Computed values

Formula, Space group, Functional, Incompressibility [GPa]
Au3Zn2, "Fdd2, No. 43", r²SCAN, 137